Computed values

compound	symmetry	case	theory	remark	result
GaInHf2	P4/mmm	-	optB86b-vdW	-	volume 20 A^3/atom
Sb2SeS3	Cm	-	DFT-LDA	doubtful: it includes the strain energy of another functional's geometry	mixing enthalpy with respect to C2/m SbSe2 and C2/m SbS2 -2.218 meV per atom
W5Ta3	Im-3m	-	HSE12	-	lowest zone-center optical phonon frequency (negative if imaginary) 150.3 1/cm
AuCuHgSiS4	I-4	-	PBEsol+D3	-	volume 20 A^3/atom
TaV3In2C2	P3m1	-	MS0	-	E_f -0.4 eV per atom
MgCdSSe	P-4m2	-	HSE06 hybrid DFT	-	computed direct gap Eg,dir 2.694 eV
zinc-blende magnesium selenide	-	-	WC	-	volume 26 A^3/atom
Mg2GeSiAs4	I-4	-	HSE06 hybrid DFT	-	Debye temperature from elastic wave velocities 324.4 K
GaAlAg2S4	I-4	-	r2SCAN+D3(BJ)-ATM	-	mean electronic dielectric constant ε∞ 5.734; direction-averaged n(0) 2.394; refractive index difference ne − no -0.071
MgHgSi2As4	I-4	-	optPBE-vdW	-	computed band gap 0.5 eV
W4HfSc	F-43m	-	mBEEF	-	average DOS within approximately ±0.2 eV of the Fermi level 0.633 states/eV per atom
Ge6Se2Te3S	C2	-	SevenNet-l3i5 (machine-learned potential)	-	E_f -0.1 eV per atom
BiRh2Ti2As	P-4m2	-	HSEsol	-	lowest zone-center optical phonon frequency (negative if imaginary) 100.7 1/cm
IrSc2Mg	P4/mmm	at the lattice parameters of MgSc2Ni	SCAN+rVV10	-	average DOS within approximately ±0.2 eV of the Fermi level 0.648 states/eV per atom
Rb3Cs5Te4	Pm	-	r2SCAN meta-GGA	-	mean interatomic distance between cesium and its 4 nearest neighbouring atoms 3.909 angstrom; mean interatomic distance between rubidium and its 4 nearest neighbouring atoms 3.755 angstrom
TaMgN2	I41/amd	-	TM	-	E_f -1.2 eV per atom